revPBE predicts that tetragonal CuNaRbBr4 in I-4m2 has a density of states within about 0.2 eV of the Fermi level of 0.455 states/eV per atom.
vdW-DF-cx predicts that a sheet of Nb2W2MoS10 (remark: doubtful: it includes the strain energy of another functional's geometry) has a formation energy of -1.01 eV/atom.
PET-OMat-S (machine-learned potential) predicts that trigonal Sr3SiSe in P3m1 (at 2 gigapascals) has a lowest optical phonon at the zone centre (negative if imaginary) of 57.20 cm⁻¹.
optB88-vdW predicts that rhombohedral Sn3PbCo3Mn in R3 has a density of states within about 0.2 eV of the Fermi level of 0.823 states/eV per atom, a spin polarisation near the Fermi level of -51.51 % and a largest spin moment on one atom of 2.456 μB.
GFN1-xTB (tight binding) predicts that MnP-type NiSi in Pnma (+2.4% uniaxial strain along [001]) (remark: doubtful: it relaxed to a cell whose proportions differ from the given one's by over 8%) has an energy relative to the unstrained cell of 2.196 meV/atom and a uniaxial stress, positive in tension of 1.560 GPa.
DFT-PBE gives orthorhombic SnInNi2 in Pmm2 a magnetic moment of 0.00 μB/atom.
HSE06@PBE predicts that a nanosheet of InS has a calculated band gap of 2.41 eV.
SevenNet-l3i5 (machine-learned potential) predicts that rhombohedral Bi2Pd3Se2 in R-3m has a formation energy of -0.33 eV/atom.
DFT (LDA) predicts that cubic W3Ta in Pm-3n (ε_biax = +2% in the (110) plane) has a volume of 16.4 Å³/atom.
DFT (LDA) gives cubic RbPbI3 in Pm-3m a volume of 47.2 Å³/atom.
PET-OMat-S (machine-learned potential) predicts that FeCo2Pd in P4mm (+2.4% biaxial strain in the (110) plane) has an energy relative to the unstrained cell of 8.095 meV/atom and a mean in-plane stress, positive in tension of 4.161 GPa.
PBE+D3 predicts that trigonal BiCuO2 in P3m1 (at 8 gigapascals) has a calculated smallest direct gap of 0.229 eV.